Si, Ge-Cu pair (Ge_Si–Cu_i), charge 0, spin 1/2, about C2v symmetry, nucleus: Cu with 9 Si at 2.42 to 2.76 Å and 1 Ge at 2.79 Å, part of the defect and with the most spin by HSE06 (remark: probably depends on the cell's size) → net spin on the atom (in its Voronoi cell) 0.104 electrons, net s spin on the atom (in its PAW sphere) 0.053 electrons, net p spin on the atom (in its PAW sphere) 0.002 electrons, net d spin on the atom (in its PAW sphere) -0.008 electrons
inward hopping of Si at the Rh (111) facet, 1.8 Si atoms/nm², from the most stable surface site to the most stable site 2.15–4.3 Å below the surface by RPBE + harmonic transition-state theory on rescaled rev-vdW-DF2 geometries and vibrations (remark: not checked against measurements; the saddle leads to a state with a displaced host atom) → log10 of the rate constant in s⁻¹ (200 °C) -14.8, log10 of the rate constant in s⁻¹ (300 °C) -10.0, log10 of the rate constant in s⁻¹ (400 °C) -6.6